DFT results

formula  space group  case  functional  remark  isotropic ¹⁷⁷Hf hyperfine coupling a [MHz]  axial ¹⁷⁷Hf hyperfine coupling b (A∥ = a + 2b) [MHz]
HfZrO₄ (HZO)  #7  W–F complex (W_{Hf}–F_{O}), polar orthorhombic phase, Hf and Zr in alternate (001) planes, charge -1, spin 1, on the O site with 2 Hf and 1 Zr at a mean 2.11 Å, about C1 symmetry, nucleus: Hf with 7 O at 2.06 to 2.21 Å, 3.18 Å from the atom with the most spin  PBEsol on HSE06 geometries  hardly checked against measurements for such a metal; the isotropic part lacks core polarization  4.34  0.69
monoclinic HfO2  P21/c  N on O's site next to Y on Hf's site, charge -1, spin 1/2, on the O site with 4 Hf at a mean 2.20 Å, about C1 symmetry, nucleus: Hf with 6 O at 2.06 to 2.24 Å and 1 N at 2.22 Å, 2.22 Å from the atom with the most spin  HSE06  this charge is never the stable one; the isotropic part lacks core polarization  -18.5  -0.92